Computed values

We ran GGA-PBEsol on Cs4F3Br in Pmmm and found that its electron band mass is 0.41 m₀.
When In2Ga3P4As in Cm, #8 (under an applied pressure of 6 GPa) is calculated with r²SCAN (remark: doubtful), the electron band mass is 0.33 m₀.
When Al5B2P2As5 in R3m, #160 is calculated with r²SCAN, the electron band mass is 0.26 m₀.
We ran rev-vdW-DF2 on Au2B2S2TeSe in C2, #5 (remark: doubtful: the gap is so narrow that the bands may be inverted) and found that its electron band mass is 0.15 m₀.
We ran r²SCAN on Ag2ZnSiSe2Te2 in C2, #5 (+2% strain along [100], no Poisson relaxation) and found that its electron band mass is 0.11 m₀.
When Cu2ZnCdGa2S6 in P1, #1 ((001) plane strained biaxially by +2.4%, remaining dimensions unchanged) is calculated with BEEF-vdW, the electron band mass is 0.12 m₀.
We ran r2SCAN+D3(BJ) on Na2Se5 (sodium selenide) in C2/m, #12 and found that its electron band mass is 0.23 m₀.
When KRb5Cu2Br4 in C2/m is calculated with r²SCAN (remark: doubtful), the electron band mass is 0.76 m₀.
We ran DFT-LDA on CN6O in Pnma (+2.25% biaxial strain in the (001) plane) (remark: doubtful: the differences between the cells may be largely numerical noise or rounding) and found that its electron band mass is 3.28 m₀.
When C12H9NOS2 in P2_1/c, #14 (under an applied pressure of 1 GPa) is calculated with r2SCAN+D3(BJ) (remark: doubtful), the electron band mass is 4.10 m₀.
When BPH5Br in Cmc21 is calculated with r2SCAN+rVV10, the electron band mass is 1.55 m₀.
We ran r²SCAN on Ag3InAl2Se6 in I-42d and found that its electron band mass is 0.14 m₀.
When MnGe4Se5 in I4, #79 is calculated with N12 (remark: not the ground state; doubtful), the electron band mass is 1.13 m₀.
When fcc argon in Fm-3m, #225 is calculated with HSE06+D3, the electron band mass is 0.60 m₀. Experiment gives Ar (Fm-3m) an electron mass of 0.5 m_e (solid, from Wannier series of Xe impurity, impurity exciton spectra).
When CdZn4S2Se3 in I-4m2 is calculated with GGA-PBEsol, the electron band mass is 0.11 m₀.
When LiNb13O33 (lithium niobium oxide) in C2/m, #12 (sheared by +1.5% between the [100] and [010] axes) is calculated with r2SCAN+D3(BJ) (remark: doubtful: the cells may differ in a second way, such as a distortion that only some of them made, so their differences needn't come from the stated change), the electron band mass is 0.88 m₀.
When K2PdHg2Cl8 (potassium palladium mercury chloride) in C2/m, #12 (biaxially strained by -1.5% in the (100) plane) is calculated with GGA-PBEsol (remark: doubtful), the electron band mass is 1.46 m₀.
We ran optB88-vdW on C7H5Br2NO2 in P-1 (-2% uniaxial strain along [001]) (remark: doubtful) and found that its electron band mass is 6.24 m₀.
When In3P2As in I-4m2 is calculated with rSCAN, the electron band mass is 0.05 m₀.
When Mg2YSbO6 in R3, #146 (sheared by +3.6% between the [0001] and [1-100] axes) is calculated with HSE, the electron band mass is 0.43 m₀.
When C9H5N in P-1 (at 1 GPa) is calculated with r2SCAN+D3(BJ) (remark: doubtful), the electron band mass is 2.36 m₀.
We ran DFT-LDA on SnTiCl6 in Fm-3m (remark: doubtful) and found that its electron band mass is 1.42 m₀.
We ran GGA-PBEsol on YCuSTe in P2_1/c, #14 and found that its electron band mass is 0.32 m₀.
We ran r2SCAN+D4 on C6Al2Cl10N2S4 in P-1, #2 (under an applied pressure of 1.5 GPa) (remark: doubtful) and found that its electron band mass is 1.86 m₀.
We ran r2SCAN+rVV10 on SrPb2Te3 in P-3m1 (on the lattice of SrSn2Te3) and found that its electron band mass is 0.20 m₀.
When corundum-type indium sesquioxide in R-3c, #167 (sheared by +6.75% between the [1-100] and [11-20] axes) is calculated with GGA-PBEsol, the electron band mass is 0.15 m₀. Experiment gives unstrained In2O3 (Ia-3) an electron mass of 0.3 m_e (density-of-states).
When YOBr in P4/nmm is calculated with r2SCAN+D3(BJ), the electron band mass is 0.65 m₀.
When Ba2PbSn2O7 (barium lead tin oxide) in I4/mmm, #139 (under an applied pressure of 10 GPa) is calculated with r²SCAN, the electron band mass is 0.58 m₀.
We ran AK13 on Sn2BiNbO6 (tin bismuth niobium oxide) in R3, #146 and found that its electron band mass is 2.37 m₀.
We ran LMBJ on LiAgBa2Te2F2 in P-4m2 and found that its electron band mass is 0.44 m₀.
When C7H6N4Te in P-1, #2 is calculated with DFT-LDA, the electron band mass is 5.06 m₀.
We ran EV93 on Au2MgSiSeTe3 in P1, #1 and found that its electron band mass is 0.77 m₀.